Simulation summary

bcc Fe (Im-3m), started as Fmmm by revPBE (remark: doubtful: it includes the strain energy of another functional's geometry) => energy relative to hcp -137.6 meV atom⁻¹
Cu (Fd3̄m) by PBEsol (remark: doubtful: it includes the strain energy of another functional's geometry) => energy relative to hcp 174.0 meV atom⁻¹
Pt (Im3̄m) by GFN1-xTB (tight binding) => energy relative to hcp 44.88 meV atom⁻¹
Ti (P6/mmm) by PET-MAD-S 1.6 (machine-learned potential) => energy relative to hcp -21.62 meV atom⁻¹
face-centered cubic Tl by LDA (remark: doubtful) => energy relative to hcp 20.52 meV atom⁻¹
fcc Hf by r²SCAN (remark: doubtful: it includes the strain energy of another functional's geometry) => energy relative to hcp 84.46 meV atom⁻¹
fcc Ru by r²SCAN (remark: doubtful: it includes the strain energy of another functional's geometry) => energy relative to hcp 120.6 meV atom⁻¹
Sc (Im3̄m) by SCAN (remark: doubtful: it includes the strain energy of another functional's geometry) => energy relative to hcp 91.26 meV atom⁻¹
Ag by EAM (force field) => energy relative to hcp -0.94 meV atom⁻¹
face-centered cubic Cd by PET-MAD-S 1.6 (machine-learned potential) => energy relative to hcp 4.99 meV atom⁻¹
Co (Fd3̄m) by WC (remark: doubtful: it includes the strain energy of another functional's geometry) => energy relative to hcp 224.9 meV atom⁻¹